{"compound": "Ag2MgGeO4", "space_group": "Pc, monoclinic", "method": "the study of doping limits (r2SCAN, against HSE06's band edges)", "p-type pinning energy relative to the VBM [eV]": 0.73, "n-type doping limit below the conduction band minimum [eV]": -0.10}
{"compound": "Mg2Cd2Te3Se", "space_group": "Cm", "method": "the study of doping limits (r2SCAN+rVV10, against HSE06's band edges)", "p-type pinning energy relative to the VBM [eV]": -0.04, "n-type doping limit below the conduction band minimum [eV]": -0.03}
{"compound": "Ba3SbN", "space_group": "Pnma", "method": "the study of doping limits (r2SCAN, against HSE06's band edges)", "p-type pinning energy relative to the VBM [eV]": 0.76}
{"compound": "Sc3InS6", "space_group": "I41/amd, tetragonal", "method": "the study of doping limits (r2SCAN, against HSE06's band edges)", "p-type pinning energy relative to the VBM [eV]": 1.02, "n-type doping limit below the conduction band minimum [eV]": -0.51}
{"compound": "AlGeO3", "space_group": "P-31m", "method": "the study of doping limits (r2SCAN, against HSE06's band edges)", "p-type pinning energy relative to the VBM [eV]": 2.06, "n-type doping limit below the conduction band minimum [eV]": 0.89}
{"compound": "zircon-type HfSiO4", "method": "the study of doping limits (r2SCAN, against HSE06's band edges)", "p-type pinning energy relative to the VBM [eV]": 0.90, "n-type doping limit below the conduction band minimum [eV]": 0.98}
{"compound": "B6P", "space_group": "R-3m, rhombohedral", "method": "the study of doping limits (r2SCAN, against HSE06's band edges)", "p-type pinning energy relative to the VBM [eV]": -0.86, "n-type doping limit below the conduction band minimum [eV]": 0.05}
{"compound": "YCuTe2", "space_group": "P3m1, trigonal", "method": "the study of doping limits (r2SCAN+rVV10, against HSE06's band edges)", "p-type pinning energy relative to the VBM [eV]": -0.19, "n-type doping limit below the conduction band minimum [eV]": 0.93, "min(n-type doping limit below CBM, p-type doping limit above VBM) [eV]": -0.19}
{"compound": "Ca2GeO4", "space_group": "Pbam, orthorhombic", "method": "the study of doping limits (r2SCAN, against HSE06's band edges)", "p-type pinning energy relative to the VBM [eV]": 1.42, "n-type doping limit below the conduction band minimum [eV]": 0.83}
{"compound": "AlSiCN", "space_group": "Pmn21, orthorhombic", "method": "the study of doping limits (r2SCAN+rVV10, against HSE06's band edges)", "p-type pinning energy relative to the VBM [eV]": 0.62, "n-type doping limit below the conduction band minimum [eV]": 0.41, "higher of the two doping limits, each measured into the gap from its band edge [eV]": 0.62}
{"compound": "AlSe", "space_group": "R3m, rhombohedral", "method": "the study of doping limits (r2SCAN+rVV10, against HSE06's band edges)", "p-type pinning energy relative to the VBM [eV]": -0.30, "higher of the two doping limits, each measured into the gap from its band edge [eV]": -0.30}
{"compound": "Al4C2SeS", "space_group": "P21", "method": "the study of doping limits (r2SCAN, against HSE06's band edges)", "p-type pinning energy relative to the VBM [eV]": 0.93, "n-type doping limit below the conduction band minimum [eV]": 0.20, "min(n-type doping limit below CBM, p-type doping limit above VBM) [eV]": 0.20}
{"compound": "Mg4ZnSe5", "space_group": "Cmc21", "method": "the study of doping limits (r2SCAN, against HSE06's band edges)", "p-type pinning energy relative to the VBM [eV]": 0.14, "n-type doping limit below the conduction band minimum [eV]": -0.02, "higher of the two doping limits, each measured into the gap from its band edge [eV]": 0.14}
{"compound": "In2SbP", "space_group": "P-4m2, tetragonal", "method": "the study of doping limits (r2SCAN, against HSE06's band edges)", "p-type pinning energy relative to the VBM [eV]": -0.56, "n-type doping limit below the conduction band minimum [eV]": -0.99}
{"compound": "Ruddlesden–Popper NaSmTiO4", "space_group": "P4/nmm, tetragonal", "method": "the study of doping limits (r2SCAN, against HSE06's band edges)", "p-type pinning energy relative to the VBM [eV]": 1.52}
{"compound": "MgZnSi2P4", "space_group": "I-4", "method": "the study of doping limits (r2SCAN+rVV10, against HSE06's band edges)", "p-type pinning energy relative to the VBM [eV]": 0.52, "n-type doping limit below the conduction band minimum [eV]": -0.17}
{"compound": "KLiTe", "space_group": "P4/nmm, tetragonal", "method": "the study of doping limits (r2SCAN, against HSE06's band edges)", "p-type pinning energy relative to the VBM [eV]": -0.39, "n-type doping limit below the conduction band minimum [eV]": -0.04, "min(n-type doping limit below CBM, p-type doping limit above VBM) [eV]": -0.39}
{"compound": "Ag2ZnGeTe4", "space_group": "I-4, tetragonal", "method": "the study of doping limits (r2SCAN+rVV10, against HSE06's band edges)", "p-type pinning energy relative to the VBM [eV]": -0.06, "n-type doping limit below the conduction band minimum [eV]": 0.43}
{"compound": "CoSc7Br12", "space_group": "R-3, rhombohedral", "method": "the study of doping limits (r2SCAN+rVV10, against HSE06's band edges)", "p-type pinning energy relative to the VBM [eV]": -0.66}
{"compound": "MgBe2Se3", "space_group": "Cmc21", "method": "the study of doping limits (r2SCAN+rVV10, against HSE06's band edges)", "p-type pinning energy relative to the VBM [eV]": -0.30, "n-type doping limit below the conduction band minimum [eV]": 1.32, "higher of the two doping limits, each measured into the gap from its band edge [eV]": 1.32}
{"compound": "Zn3BeS4", "space_group": "I-42m, tetragonal", "method": "the study of doping limits (r2SCAN+rVV10, against HSE06's band edges)", "p-type pinning energy relative to the VBM [eV]": -0.26, "n-type doping limit below the conduction band minimum [eV]": 0.78}
{"compound": "Ca2NBr", "space_group": "R-3m, rhombohedral", "method": "the study of doping limits (r2SCAN, against HSE06's band edges)", "p-type pinning energy relative to the VBM [eV]": 0.93, "n-type doping limit below the conduction band minimum [eV]": -0.29}
{"compound": "Mg3HgTe4", "space_group": "I-42m", "method": "the study of doping limits (r2SCAN, against HSE06's band edges)", "p-type pinning energy relative to the VBM [eV]": 0.28, "n-type doping limit below the conduction band minimum [eV]": 0.23, "min(n-type doping limit below CBM, p-type doping limit above VBM) [eV]": 0.23}
{"compound": "KCdB3O6", "space_group": "C2/c", "method": "the study of doping limits (r2SCAN, against HSE06's band edges)", "p-type pinning energy relative to the VBM [eV]": 1.74}